Task: estimate the SCAN+rVV10 result for Co$_2$AgCu$_2$ in I4mm, No. 107 (remark: doubtful: it includes the strain energy of another functional's geometry).
Answer: formation energy 0.15 eV/atom

Q: What does r2SCAN meta-GGA give for MgHg$_5$Te$_6$ in R32, No. 155?
A: The density is 6.931 g/cm³, the mean distance to the nearest neighbour is 2.791 Å, the lattice constant a is 8.309 Å, the lattice constant c is 21.55 Å and the mean distance from the Te site to its first shell of neighbours is 2.856 Å.

Q: What does PET-OMAD-S (machine-learned potential) give for Na8AgAuBr6 in Immm?
A: The volume is 26.5 Å³/atom.

Task: estimate the rMS-RPBEl result for Mg$_4$HfSiO$_8$ in P3m1, No. 156.
Answer: mean electron effective mass 0.42 m_e

Task: estimate the revM11 result for rock-salt CdS (+2.4% biaxial strain in the (111) plane).
Answer: computed band gap 5.67 eV
In experiments on unstrained CdS (phase not stated), the band gap is 2.4 eV (bulk crystal).

Task: estimate the GGA-PBEsol result for Cu$_2$InAlO$_4$ in P2/m, No. 10.
Answer: lowest optical phonon at the zone centre (negative if imaginary) 53.85 cm⁻¹

Q: What does r2SCAN meta-GGA give for Mg$_2$PdGaO$_6$ in R3, No. 146?
A: The density of states within about 0.2 eV of the Fermi level is 0.593 states/eV per atom.

Task: estimate the rVV10 result for PbFe4As10O22 in P-1 (+1% biaxial strain in the (001) plane, other dimensions held) (remark: not the ground state).
Answer: lowest optical phonon at the zone centre (negative if imaginary) 35.85 cm⁻¹

Task: estimate the GGA-PBEsol result for MgCuNiIn in F$\bar{4}$3m, No. 216 (remark: without LO-TO splitting).
Answer: highest zone-center phonon frequency 270 cm-1

Task: estimate the DFT-LDA result for AgNaVF$_6$ in F$\bar{4}$3m, No. 216.
Answer: volume 15.5 Å³/atom

Q: What does DFT-LDA give for HgMn3Se3Te in P3m1 (spins alternating (11-20) planes) (remark: doubtful: it includes the strain energy of another functional's geometry)?
A: The energy relative to the ferromagnetic start is -173.6 meV per Mn atom.

Task: estimate the r²SCAN+D3(BJ) result for orthorhombic WVS4 in Cmm2, no. 35 (on the lattice of WMoS4).
Answer: mean distance to the nearest neighbour 2.360 Å and mean distance from the V site to its 6 nearest neighbours 2.354 Å

Task: estimate the DFT-LDA result for Tl$_2$LiMnH$_6$ in P$\bar{3}$m1, No. 164.
Answer: bulk modulus 26 GPa

Q: What does HSE06 hybrid DFT give for AlBiO$_3$ in C2/m, No. 12 (+2% biaxial strain in the (001) plane)?
A: The onset of strong absorption (10 per μm) is 4.430 eV, the reflectance at 589 nm is 14.41 %, the refractive index at 589 nm is 2.224, the extinction coefficient at 589 nm is 0.000, the refractive index at 193 nm is 2.661 and the extinction coefficient at 193 nm is 1.330.

Task: estimate the optB88-vdW result for ZnBi$_2$ in P$\bar{3}$m1, No. 164 (remark: doubtful: the cells may differ in a second way, such as a distortion that only some of them made, so their differences needn't come from the stated change).
Answer: density of states within about 0.2 eV of the Fermi level 0.476 states/eV per atom

Task: estimate the PET-OMat-S (machine-learned potential) result for CsErCdSe$_3$ in Cmcm, No. 63.
Answer: formation energy -1.36 eV/atom